crystal, symmetry, case, observed, functional, calculated widest gap near the Fermi level [eV], calculated gap between filled and empty levels [eV]
rock-salt BaO, -, "chlorine substitutional on oxygen (ClO), 1/16 substitution", "undoped BaO (rocksalt, Fm-3m): band gap = 4.0 eV", DFT-HSE06, 3.205, 0.000
MgZnGe2O6, R3, "Al substituting for Ge (site 1 of 2), 1 in 8", -, DFT (LDA), 3.252, 0.000
InGaAlN3, "P3m1, #156", -, -, DFT-PBE, 0.785, 0.785
ordered Sn0.75Ge0.25O2, "C2/m, #12", "neutral tin-site vacancy (VSn) (site 2 of 2), calculated in a cell of 36 atoms", -, DFT-PBEsol, 1.150, 0.000